DFT results

PtSeTe (P3m1), Br<sub>Se</sub> defect, 1 out of 9
functional: PBE+D3(BJ)
average DOS within approximately ±0.4 eV of the Fermi level: 0.359 states/eV per atom